DFT results

[r2SCAN] crystalline ScTaN₂–a-Al₂O₃ interface, with 4.5 interfacial O atoms per nm² (remark: a learned potential made the glass; this method failed its lab check): metal gate effective work function = 5.074 eV
[r2SCAN] largely disordered IrLu–a-HfO₂ interface, with 2 interfacial O atoms per nm² (remark: a learned potential made the glass; this method failed its lab check): metal gate effective work function = 3.664 eV
[r2SCAN] Ta₃In–a-Al₂O₃ interface (remark: a learned potential made the glass; this method failed a lab check: effective work function on HfO₂): metal gate effective work function = 4.098 eV
[r2SCAN] AlSr on amorphous ZrO2 (remark: a learned potential made the glass; this method failed a lab check: effective work function on HfO₂): metal gate effective work function = 3.482 eV
[r2SCAN] Sb₃Sc–a-HfO₂ interface (remark: a learned potential made the glass; this method failed a lab check: effective work function on HfO₂): metal gate effective work function = 3.724 eV
[r2SCAN] crystalline NbW–a-ZrO₂ interface (remark: a learned potential made the glass; this method failed its lab check): metal gate effective work function = 3.815 eV
[r2SCAN] crystalline MoNbN₂–a-Al₂O₃ interface, with 4.5 interfacial O atoms per nm² (remark: a learned potential made the glass; this method failed its lab check): metal gate effective work function = 5.553 eV
[r2SCAN] crystalline NbAlC₂–a-ZrO₂ interface, with 7 interfacial O atoms per nm² (remark: a learned potential made the glass; this method failed its lab check): metal gate effective work function = 4.039 eV
[r2SCAN] crystalline Hf3TaC4 on amorphous Al2O3 with 4.5 O/nm² between them (remark: a learned potential made the glass; this method failed its lab check): metal gate effective work function = 3.707 eV
[r2SCAN] crystalline Zr₃NbN₄–a-HfSiO₄ interface, with 4.5 interfacial O atoms per nm² (remark: a learned potential made the glass; this method failed its lab check): metal gate effective work function = 4.837 eV
[r2SCAN] Bi3Ti on amorphous Al2O3 (remark: a learned potential made the glass; this method failed a lab check: effective work function on HfO₂): metal gate effective work function = 4.241 eV
[r2SCAN] Bi3Sc on amorphous Al2O3 (remark: a learned potential made the glass; this method failed a lab check: effective work function on HfO₂): metal gate effective work function = 4.062 eV
[r2SCAN] crystalline Tc₃Nb–a-ZrO₂ interface (remark: a learned potential made the glass; this method failed its lab check): metal gate effective work function = 3.988 eV
[r2SCAN] crystalline V3NbC4 on amorphous Al2O3 with 2 O/nm² between them (remark: a learned potential made the glass; this method failed its lab check): metal gate effective work function = 5.182 eV
[r2SCAN] Sc₃Si–a-ZrO₂ interface (remark: a learned potential made the glass; this method failed a lab check: effective work function on HfO₂): metal gate effective work function = 3.576 eV
[r2SCAN] Pt₃V–a-SiO₂ interface (remark: a learned potential made the glass): metal gate effective work function = 4.861 eV, work function of the separated electrode = 5.028 eV, ideal work of separation with unrelaxed surfaces = 0.511 J/m^2